First-principles data

DD-PBE0 on HSE06 geometries gives Si-site Ge paired with Si-site C (GeSi–CSi) in β-N4Si3 (q = -1, S = 1/2, approximately C1 symmetry) a combined contribution of all carbon atoms to the net spin magnetisation of 0.62 electrons, a combined contribution of all germanium atoms to the net spin magnetisation of 0.04 electrons, a combined contribution of all nitrogen atoms to the net spin magnetisation of 0.21 electrons and a combined contribution of all silicon atoms to the net spin magnetisation of 0.13 electrons.
r²SCAN on HSE06 geometries predicts that Zr-site La paired with O-site C (LaZr–CO) in monoclinic O2Zr (q = 0, S = 1/2, 4-fold coordinated O site with a mean Zr–O distance of 2.21 Å, approximate C1 symmetry) has a combined contribution of all carbon atoms to the net spin magnetisation of 0.58 electrons, a combined contribution of all lanthanum atoms to the net spin magnetisation of 0.03 electrons, a combined contribution of all oxygen atoms to the net spin magnetisation of 0.31 electrons and a combined contribution of all zirconium atoms to the net spin magnetisation of 0.09 electrons.